DFT results

Nb2Cr2CN [P4mm]
functional: SevenNet-0 (machine-learned potential)
c44: 62.63 GPa
Poisson's ratio (Hill): 0.371
longitudinal sound velocity vl (polycrystalline): 6.769 km s⁻¹
shear sound speed (polycrystalline): 3.060 km s⁻¹
θD from the mean sound velocity: 457.7 K

ordered Cd0.2Hg0.8S [I-4m2, No. 119]
functional: MACE-MPA-0 (machine-learned potential)
c44: 23.85 GPa
Poisson's ratio (Hill): 0.361
longitudinal sound velocity vl (polycrystalline): 3.227 km s⁻¹
shear sound speed (polycrystalline): 1.504 km s⁻¹
θD from the mean sound velocity: 168.2 K

GaInS3 [R-3, No. 148]
functional: PET-MAD-S 1.6 (machine-learned potential)
c44: 19.49 GPa
maximum zone-centre phonon frequency ω_max of the modelled cell: 363.9 cm^-1
Poisson's ratio (Hill): 0.359
longitudinal sound velocity vl (polycrystalline): 5.192 km s⁻¹
shear sound speed (polycrystalline): 2.436 km s⁻¹
θD from the mean sound velocity: 300.0 K

TaPO5 [P4/nmm, No. 129]
functional: DFT (r2SCAN)
c44: 53.80 GPa
Poisson's ratio (Hill): 0.279
longitudinal sound velocity vl (polycrystalline): 6.513 km s⁻¹
shear sound speed (polycrystalline): 3.606 km s⁻¹
θD from the mean sound velocity: 524.0 K

MgBe3O4 [P3m1]
functional: SevenNet-l3i5 (machine-learned potential)
c44: 38.77 GPa

Hf4ZnSi [I422, No. 97]
functional: PET-OMAD-S (machine-learned potential)
c44: 72.87 GPa

TiMoN [P3m1, No. 156]
functional: PET-OMat-S (machine-learned potential)
c44: 70.52 GPa
Poisson's ratio (Hill): 0.300
longitudinal sound velocity vl (polycrystalline): 7.129 km s⁻¹
shear sound speed (polycrystalline): 3.808 km s⁻¹
θD from the mean sound velocity: 548.6 K

ScTaC2 [R-3m]
functional: PET-OMat-S (machine-learned potential)
c44: 173.5 GPa
Poisson's ratio (Hill): 0.202
longitudinal sound velocity vl (polycrystalline): 7.228 km s⁻¹
shear sound speed (polycrystalline): 4.419 km s⁻¹
θD from the mean sound velocity: 638.4 K

KGdOSe [R3m, No. 160]
functional: SevenNet-l3i5 (machine-learned potential)
c44: 16.66 GPa

MnHgTe2 [R3m, No. 160]
functional: PET-OMat-S (machine-learned potential)
remark: not the ground state
c44: 11.09 GPa
Poisson's ratio (Hill): 0.341
longitudinal sound velocity vl (polycrystalline): 2.883 km s⁻¹
shear sound speed (polycrystalline): 1.417 km s⁻¹
θD from the mean sound velocity: 146.0 K

Ge2Si3C3Sn2 [P3m1]
functional: PET-MAD-S 1.6 (machine-learned potential)
c44: 54.23 GPa
Poisson's ratio (Hill): 0.262

Ta3W2Cr3N4 [P4mm, No. 99]
functional: PET-OMat-S (machine-learned potential)
c44: 116.5 GPa
Poisson's ratio (Hill): 0.288